DFT results

r2SCAN predicts that monoclinic ordered Ag5PS4I0.5Cl1.5 [Cm] (remark: doubtful) has a hole effective mass mh* harmonically averaged over directions of 1.415 m_0. LDA predicts that a sheet of SnZrF6 [P2/c] (1 layer) has a hole effective mass mh* harmonically averaged over directions of 3.528 m_0. r2SCAN gives monoclinic ordered Ba2GeSe2Te1.5S0.5 [Pm] a hole effective mass mh* harmonically averaged over directions of 0.577 m_0 and a mixing enthalpy with respect to P21/m Ba2GeSe2Te2 and P21/m Ba2GeSe2S2 of 7.533 meV atom⁻¹. PW91 gives orthorhombic ordered W0.25Mo0.75Te2 [Pmm2] (remark: doubtful) a hole effective mass mh* harmonically averaged over directions of 1.517 m_0.